First-principles data

BEEF-vdW gives the (100) facet of RbLiZnO2 (C2/m) (14.3 Å thin film) an EA of 1.94 eV.
rev-vdW-DF2 predicts that TiMo2W3PtAl (P1) has a density of states N(E) averaged over approximately EF ± 0.4 eV of 0.909 states/eV per atom.
DFT (r2SCAN) predicts that the (001) facet of YCu4 (I4/mmm) (4.4 Å thin film) has a γ_surf of 1.21 J m-2.
DD-r2SCANH predicts that the Co_Al defect (site 2 of 2) in Sc3In3Al2N8 (P3m1) (site fraction 1/4) (remark: doubtful) has a calculated widest gap in the density of states around EF of 2.057 eV and a calculated HOMO-LUMO energy gap ΔEHL of 2.057 eV.
DFT-PBEsol gives the (100) surface of PtNi4Cu4 (I4/mmm) (7.6 Å film) (remark: doubtful) a magnetization M of 0.25 μB/atom.
Experiment gives AgF2 (Pbca) a formation enthalpy of -354 kJ/mol (298.15 K). hybrid DFT (HSE06) gives AgF2 (I4/mcm) (remark: doubtful: it includes the strain energy of another functional's geometry) a heat of formation of -1.09 eV per atom.
optB86b-vdW predicts that the Pb_Zr defect in 1T-ZrTe2 (25% Pb doping) has a density of states N(E) averaged over approximately EF ± 0.4 eV of 0.541 states/eV per atom.
DFT (r2SCAN) gives the neutral O_i defect in Li14P2N6O3 (P-3) (supercell of 25 atoms) a max. displacement of host atoms of 0.607 angstrom.